Compound & Symmetry & Method & Result \\
\hline
orthorhombic BaMgPt & Pnma & r2SCAN meta-GGA & interband ε2 at 3 eV 9.6; interband ε2 at 5 eV 4.3 \\
monoclinic RbCeVO5 & C2/c & r2SCAN meta-GGA & Rb 4p orbital occupancy per atom 6.0; DOS-weighted average of E − E_VBM over occupied Rb 4p states -8.41 eV; Ce 5d orbital occupancy per atom 1.4; DOS-weighted average of E − E_VBM over occupied Ce 5d states -2.57 eV; Ce 4f orbital occupancy per atom 0.9; DOS-weighted average of E − E_VBM over occupied Ce 4f states -1.13 eV \\
C14H16N14Zn & C2/m & HSE06 hybrid DFT & calculated Eg^dir 4.79 eV; calculated band gap in the presence of spin-orbit coupling 4.77 eV \\
orthorhombic NiZn2 & Pnma & r2SCAN meta-GGA & Ni 3d orbital occupancy per atom 9.1; occupied Ni 3d band centre relative to EF -1.77 eV; Zn 3d orbital occupancy per atom 10; occupied Zn 3d band centre relative to EF -7.69 eV \\
NaBa3AuO6 & R-3c & r2SCAN meta-GGA & K0 91 GPa \\
orthorhombic Ti2NbP & Cmcm & r2SCAN meta-GGA & elastic constant C11 283 GPa; elastic constant C12 91.9 GPa; elastic constant C13 128 GPa; elastic constant C22 316 GPa; elastic constant C23 115 GPa; elastic constant C33 289 GPa \\
orthorhombic ThRe4P2 & Cmmm & r2SCAN meta-GGA & real part of the dielectric function at 633 nm 26; dielectric loss factor ε″ at 633 nm wavelength 21 \\
orthorhombic ordered TiGe1.5Si0.5 & C2221 & r2SCAN meta-GGA & N(EF) 0.35 per eV per atom \\
BaCdOS & P63mc & r2SCAN meta-GGA & shear modulus μ 22.1 GPa; tensile modulus 58.6 GPa; Poisson coefficient 0.33; density ρ 5.17 g/cm^3; B 54.7 GPa; elastic anisotropy (universal index) 0.15 \\
hexagonal Ca2PdZn2P3 & P63/mmc & r2SCAN meta-GGA & Zn quadrupolar coupling constant CQ (absolute value) 2.74 MHz; highest zero-field quadrupole resonance frequency of the Zn nuclei 0.822 MHz \\
orthorhombic Y2PdAg3 & Pmm2 & r2SCAN meta-GGA & shear modulus μ 9.5 GPa; tensile modulus 27.3 GPa; Poisson coefficient 0.44; density ρ 7.79 g/cm^3; B 69.8 GPa; elastic anisotropy (universal index) 26 \\
tetragonal Ba2Au4GeSb3 & P-4m2 & r2SCAN+rVV10 & total DOS at the Fermi energy calculated with SOC 0.33 per eV per atom \\